Simulation summary

- Cu2AgNi (space group I4/mmm, #139): HSE density of states within about 0.2 eV of the Fermi energy 0.264 states/eV per atom, average Fermi velocity 9.429 10⁵ m/s